Formula; Symmetry; Method; Remark; Formation energy [eV/atom]
ordered WTe0.75S1.25; Pm; HSE06+D3(BJ); -; -0.6
Co2ZnAl3; P4/mmm; N12; doubtful: it includes the strain energy of another functional's geometry; -0.4
Cu8Sn3; C2/m; LDA; doubtful: it includes the strain energy of another functional's geometry; 0.1
In4Ga4Se7Te; Pm; rVV10; -; -0.5
Fe2PtB2; P4/mbm; SevenNet-l3i5 (machine-learned potential); -; -0.2
MnFe2Co3; Cmmm; HSE06; doubtful: it includes the strain energy of another functional's geometry; -0.2
PdNi2B; Cmcm; optB88-vdW; doubtful: it includes the strain energy of another functional's geometry; -0.2
MoPt2SiGe2; Pmc21; rVV10; doubtful: it includes the strain energy of another functional's geometry; -0.3